DFT results

Calculations on an O atom (neighbours Ga at 1.80 Å (which has 3 O), Zn at 1.89 Å (4 O), Zn at 1.96 Å (4 O); 2.88 Å from the defect) at an O vacancy holding one H (charge 0; as H on metal; the missing O was bonded to 1 Ga and 3 Zn; nearest metals Ga at 1.6 Å, Zn at 1.8 Å, Zn at 2.2 Å, Zn at 3.7 Å and Zn at 3.8 Å) in reduced-density amorphous InGaZnO4 (ρ = 4.75 g cm⁻³) with LAK on r2SCAN geometries (remark: not checked against measurements; a learned potential made the glass; this form is never the stable one in HSE06) yield an isotropic component of the ¹⁷O hyperfine tensor of -66.8 MHz, a principal ¹⁷O hyperfine coupling constant of smallest magnitude of -51.0 MHz, an intermediate-magnitude principal value of the ¹⁷O hyperfine tensor of -51.7 MHz and a largest-magnitude principal value of the ¹⁷O hyperfine tensor of -97.7 MHz.